Simulation summary

When an excess Ni atom in BPSG with B:P:Si = 3:2:14 (in the 0 charge state, mean over the most stable site of each cell) is calculated with r2SCAN (remark: not checked against measurements; the glass is a bond-switching model), the E_sol vs. bulk Ni is 2.54 eV and the solution energy relative to a free Ni atom is -2.05 eV. When an ordered monolayer of the carboxylic acid C9H18O2 (R-COOH → RCOO* + ½ H2, R = octyl) on bare Ru(10-10) is calculated with r²SCAN+rVV10 on rev-vdW-DF2 geometries (remark: not checked against measurements; a small difference, which magnifies errors), the grafting energy per additional molecule between grafting densities of 3.49 and 4.36 nm⁻² (negative = favourable) is -2.9 eV. When H_i near the interfaces of ZrO₂ with a SiO₂ interlayer on Si(001) (2.4 Å into the amorphous ZrO2 from interface 2, the first interface of SiO2 with ZrO2, bonded to 1 O at charge +1, bonded to 2 Zr at charge -1, Fermi level at the VBM of Si, against H2 molecules) is calculated with HISS (remark: one site in one model; not checked against measurements), the defect formation energy in charge state -1 is 0.93 eV. We ran r²SCAN ΔSCF on r²SCAN+rVV10 geometries on an F atom (bonded to S; one of 5 alike) of intact adsorbed SF6 on hydroxylated m-ZrO₂(1̄11) at a bridging OH coverage of 4.5 nm⁻² (coverage 0.75 × 10¹⁴ cm⁻²) (remark: its lab check passed, but had no case like this; less sure, as electrons probably drifted into a level that the hole pulls down) and found that its F 1s core-level binding energy (CLBE, from the surface's pre-adsorption vacuum level, aligned to one measured peak) is 693.72 eV.